{"formula": "bare ruthenium(0001)", "case": "reaction [C6H6N]* + RuCpEt(CO)2 → [C6H6N]Ru(C5H5)Et(CO)* + CO (RuCpEt(CO)2 = dicarbonyl(cyclopentadienyl)(ethyl)ruthenium) at a full inhibitor layer of aniline (bound by aniline → C6H6N* + ½ H2; 1.9 per nm²), supercell area of 1.57 nm²", "xc": "r2SCAN+rVV10", "remark": "not checked against measurements", "energy of the transition state with respect to the separated reactants [eV]": 0.63, "activation energy from the adsorbed state [eV]": 2.57, "ΔE_rxn (separated reactants → adsorbed products) [eV]": -1.62, "reaction energy from the separated reactants to the separated products [eV]": 0.76}
{"formula": "amorphous Si3N4 with 4.3×10¹⁴ cm⁻² NH2 and 4.3×10¹⁴ cm⁻² NH", "case": "reaction N-H* + Hf(NMe2)4 → N-Hf(NMe2)3* + HNMe2 (Hf(NMe2)4 = tetrakis(dimethylamido)hafnium) at a full inhibitor layer of butanoic acid (bound by nPrCOOH + NH2* → C4H7O2* + NH3; 4.3 per nm²), supercell area of 1.16 nm²", "xc": "rev-vdW-DF2//r2SCAN+rVV10", "remark": "not checked against measurements; from a constrained structure, not a true saddle; its edge-sharing tetrahedra may be unusually reactive; one patch of a glass that a learned potential made; the slab has a lower form", "energy of the transition state with respect to the separated reactants [eV]": 4.54, "activation energy from the adsorbed state [eV]": 5.22, "transition-state destabilization by the inhibitor (positive if raised), inhibited minus uninhibited surface at their respective best sites [eV]": 5.17}